Simulation summary

rev-vdW-DF2 gives Ge2ICl7 (space group Cm) a density of 2.72 g/cm3.